Q: What does PBEsol on HSE06 geometries give for Al on C's site next to Mg on C's site in C (Fd-3m) (charge +1, spin 1, about C3v symmetry, nucleus: C with 4 C at 1.51 to 1.55 Å, 1.51 Å from the atom with the most spin, mean of 6 alike)?
A: The isotropic ¹³C hyperfine coupling a is -3.67 MHz, the axial ¹³C hyperfine coupling b (A∥ = a + 2b) is 1.48 MHz and the net spin on the atom (in its Voronoi cell) is 0.017 electrons.

Task: estimate the hybrid DFT (HSE06) result for Mg on Si's site next to Sc on Si's site in 4H-SiC (P63mc) (4H polytype, charge +1, spin 2, on the hexagonal site of Si and the quasi-cubic site of Si, about Cs symmetry, nucleus: C with 2 Si at 1.82 Å, 1 Mg at 2.09 Å and 1 Sc at 2.16 Å, 3.3 Å from the atom with the most spin) (remark: the ground state is unsure).
Answer: isotropic ¹³C hyperfine coupling a 8.08 MHz, axial ¹³C hyperfine coupling b (A∥ = a + 2b) 12.2 MHz, net spin on the atom (in its Voronoi cell) 0.562 electrons, net s spin on the atom (in its PAW sphere) 0.015 electrons and net p spin on the atom (in its PAW sphere) 0.294 electrons